First-principles data

| formula | system | functional | remark | result |
|---|---|---|---|---|
| monoclinic hafnium dioxide | Nb$_\text{Hf}$–H$_\text{i}$ complex, charge 0, atom: Nb with 1 H at 1.70 Å and 7 O at 1.96 to 2.29 Å, part of the defect | HSE06 ΔSCF on r2SCAN geometries | such values missed their lab check, which had only other elements | Nb 3d core-level shift with respect to Nb_Hf in the +1 charge state -1.47 eV |
| α-cristobalite SiO$_{2}$(101) slab carrying 4.9 OCH$_{3}$ per nm² of surface | C atom (in C2H5S; bonded to 2 H, C and S) of reacted EtSH (split into C3H8S (with CH3 from the slab, with no bond to the surface) and H (on O)), θ = 0.61 nm⁻² | HSE06 ΔSCF on r2SCAN+rVV10 geometries | not checked against measurements; other products may be lower | core-level C 1s binding-energy shift relative to C bonded to 2 H, C and S in gaseous EtSH -1.16 eV |